DFT results

When Ti (P63/mmc) is measured, the mean surface energy is 1.7 J/m².
Task: estimate the CHGNet 0.3.0 (machine-learned potential) result for the (0001) surface of alpha-Ti (thickness t = 11.5 Å).
Answer: surface energy 0.62 J/m²

Task: estimate the DFT-PBE result for the (1 1 0) surface of tetragonal HfZrN$_{2}$ in P4/mmm (thickness t = 6.8 Å) (remark: doubtful: it includes the strain energy of another functional's geometry).
Answer: surface energy 1.43 J/m²

Q: What does DFT-PBEsol give for the (0 0 1) surface of tetragonal ZrNi$_{4}$As$_{2}$ in P4$_{2}$/mnm (thickness t = 5.6 Å)?
A: The surface energy is 1.90 J/m².

Task: estimate the PET-OMat-S (machine-learned potential) result for the (0 0 1) surface of monoclinic SrLaI$_{4}$ in C2/c (thickness t = 9.3 Å).
Answer: surface energy 0.23 J/m²

Task: estimate the PET-OMat-S (machine-learned potential) result for the (0 1 0) surface of orthorhombic W$_{3}$Mo$_{2}$ in Fmmm (thickness t = 6.7 Å).
Answer: surface energy 3.06 J/m²

Q: What does DFT (r2SCAN) give for the (1 0 0) surface of orthorhombic MgCoO$_{2}$ in Pmn2$_{1}$ (thickness t = 8.2 Å) (remark: not the ground state; doubtful: it includes the strain energy of another functional's geometry)?
A: The surface energy is 1.32 J/m².

Task: estimate the DFT (LDA) result for the (1 1 0) surface of fluorite-type ScH$_{2}$ (thickness t = 5.0 Å) (remark: doubtful: it includes the strain energy of another functional's geometry).
Answer: surface energy 1.57 J/m²

Q: What does DFT (LDA) give for the (11$\bar{2}$0) surface of Ni2In-type MnNiGe (thickness t = 8.2 Å) (remark: doubtful: it includes the strain energy of another functional's geometry)?
A: The surface energy is 2.01 J/m².

Q: What does PET-OMAD-S (machine-learned potential) give for the (1 0 0) surface of tetragonal SrHBr in P4/nmm (thickness t = 8.4 Å)?
A: The surface energy is 0.48 J/m².

Q: What does DFT (r2SCAN) give for the (1 1 1) surface of fcc Rh (thickness t = 4.4 Å) (remark: doubtful: it includes the strain energy of another functional's geometry)?
A: The surface energy is 2.14 J/m².

Task: estimate the DFT-PBE result for the (1 1 0) surface of tetragonal WGe$_{2}$ in I4/mmm (thickness t = 7.0 Å) (remark: doubtful: it includes the strain energy of another functional's geometry).
Answer: surface energy 1.60 J/m²

Q: What does DFT-PBEsol give for the (1 1 0) surface of tetragonal WMo$_{3}$ in P4/mmm (thickness t = 6.7 Å)?
A: The surface energy is 3.31 J/m².

Q: What does MACE-MPA-0 (machine-learned potential) give for the (1 0 0) surface of orthorhombic Fe$_{3}$Co$_{2}$Pd in Cmmm (thickness t = 4.0 Å)?
A: The surface energy is 1.78 J/m².

Q: What does PET-MAD-S 1.6+D3(BJ) (machine-learned potential) give for the (11$\bar{2}$0) surface of hexagonal CdSe (thickness t = 6.5 Å)?
A: The surface energy is 0.47 J/m².

Q: What does DFT-PBEsol give for the (1 0 0) surface of alpha-MgH$_{2}$ in P4$_{2}$/mnm (thickness t = 20.1 Å)?
A: The surface energy is 0.65 J/m².

Q: What does MACE-MPA-0 (machine-learned potential) give for the (11-20) surface of KTiSe2 in R3m (7.5 Å film)?
A: The surface energy is 0.16 J/m².

Task: estimate the MACE-MPA-0 (machine-learned potential) result for the (1 1 0) surface of cubic PtGa in P2$_{1}$3 (thickness t = 10.4 Å).
Answer: surface energy 1.00 J/m²

Q: What does PET-MAD-S 1.6 (machine-learned potential) give for the (1 1 0) surface of tetragonal BaHfZn$_{2}$ in P4/mmm (thickness t = 9.9 Å)?
A: The surface energy is 0.71 J/m².

Q: What does DFT (LDA) give for the (010) surface of MgZnO2 in Cmmm (3.9 Å film)?
A: The surface energy is 3.54 J/m².

In the lab, Si3N4 (phase not stated) shows a mean surface energy of 1.8 J/m² (clean powder).
Task: estimate the PBE+D3(BJ) result for the (0001) surface of β-Si$_{3}$N$_{4}$ (thickness t = 4.4 Å) (remark: doubtful: it includes the strain energy of another functional's geometry).
Answer: surface energy 3.14 J/m²

Q: What does DFT-PBE give for the (10$\bar{1}$0) surface of trigonal ZnNiTe$_{2}$ in P$\bar{3}$m1 (thickness t = 11.0 Å) (remark: doubtful: it includes the strain energy of another functional's geometry)?
A: The surface energy is 0.17 J/m².

Task: estimate the DFT (LDA) result for the (0 0 1) surface of orthorhombic NiAl$_{2}$ in Immm (thickness t = 4.0 Å).
Answer: surface energy 1.78 J/m²

Q: What does MACE-MPA-0 (machine-learned potential) give for the (0 0 1) surface of cubic RhTe$_{2}$ in Pa$\bar{3}$ (thickness t = 12.9 Å)?
A: The surface energy is 0.47 J/m².

Task: estimate the DFT-PBE result for the (0 1 0) surface of monoclinic SnGe$_{2}$STe$_{2}$ in Cm (thickness t = 8.4 Å).
Answer: surface energy 0.22 J/m²

Task: estimate the DFT-PBE result for the (10$\bar{1}$0) surface of rhombohedral NiFe in R$\bar{3}$m (thickness t = 3.6 Å) (remark: doubtful: it includes the strain energy of another functional's geometry).
Answer: surface energy 2.65 J/m²

Q: What does DFT-PBEsol give for the (1 0 0) surface of orthorhombic PtGeSe in Pca2$_{1}$ (thickness t = 12.0 Å)?
A: The surface energy is 1.19 J/m².

Q: What does DFT-PBEsol give for the (110) surface of H₄K₄NiPt in P4/mmm, #123 (8.5 Å thick layer)?
A: The surface energy is 0.24 J/m².

Experiment gives Ta (Im-3m) a mean surface energy of 2.5 J/m² (at the melting point).
Q: What does DFT (r2SCAN) give for the (1 1 1) surface of cubic Ta in Im$\bar{3}$m (thickness t = 7.6 Å) (remark: doubtful: it includes the strain energy of another functional's geometry)?
A: The surface energy is 2.99 J/m².

Task: estimate the DFT-PBE result for the (010) surface of HfTaSi in Amm2 (5.3 Å film).
Answer: surface energy 2.11 J/m²

Q: What does PBE+D3(BJ) give for the (0 1 0) surface of orthorhombic Sb$_{2}$Te$_{3}$ in Immm (thickness t = 6.3 Å) (remark: doubtful: it includes the strain energy of another functional's geometry)?
A: The surface energy is 0.49 J/m².

Task: estimate the DFT (r2SCAN) result for the (110) surface of AgCoAl in I4mm (6.1 Å film).
Answer: surface energy 1.68 J/m²

Task: estimate the DFT-PBE result for the (1 1 0) surface of cubic LiCrRu$_{2}$ in Fm$\bar{3}$m (thickness t = 6.2 Å) (remark: doubtful).
Answer: surface energy 2.13 J/m²